First-principles data

According to r²SCAN on HSE06 geometries, a Ge_Al-C_N pair in aluminum nitride (charge +1, spin 1/2, about Cs symmetry, nucleus: Al with 3 N at 1.86 to 1.88 Å and 1 C at 2.10 Å, 2.1 Å from the atom with the most spin) has an e²qQ/h of ²⁷Al of 13.1 MHz and an atomic spin population (Voronoi partitioning) of 0.069 electrons.